monoclinic SiAsPO7 in P2_1 by PBE → mean atomic volume 10.4 Å³ per atom
Ca6SnGeO2 in Fm-3m by PBEsol+D3 → mean atomic volume 20.7 Å³ per atom
monoclinic LuInO3 in C2/m, (100) face, 11.7-Å-thick slab by PBE+D4 → electron affinity 4.24 eV
cubic ordered Ge0.125Si0.875 in P-43m, neutral Ge vacancy, calculated in a cell of 32 atoms by PBEsol → mean outward NN displacement Δr around the defect -0.203 angstrom, maximum atomic displacement in the host lattice 0.203 angstrom